## interstitial B solute at the Σ5 symmetric tilt grain boundary with boundary plane (210) and tilt axis [001] in L1_2-structured Al3Sc, 0.89 at/nm² of solute
r2SCAN results
d_min(B-Al): 2.35 Å
d_min(B-Sc): 2.41 Å
dilation normal to the GB plane relative to the clean GB: 0.10 Å

## Al (Fm-3m), pair of substitutional titanium (replacing aluminum) and interstitial boron atoms, supercell of 108 sites, pair distance 4.46 Å, 1 shared host neighbour, B with 6 neighbouring Al
r2SCAN results
shortest B-Al interatomic distance: 2.12 Å

## Al-terminated θ-CuAl2(110)/B/Al2-terminated θ-CuAl2(110) junction with 8.2 B atoms/nm², written bottom/top, parallel close-packed rows
r2SCAN results
remark: an idealized interface; a lower structure may exist
d_min(B-Al): 2.22 Å
d_min(B-Cu): 2.22 Å